Si(111) with one H bonded to every outermost Si atom, etch step (*Si)SiH(OH)2 + H2O(g) → *SiH + SiH(OH)3(g) (H2O breaking the last Si-Si back bond), 1.15 nm² slab cell / r2SCAN+rVV10 / bond length of the newly formed Si–H bond in the product state 1.50 Å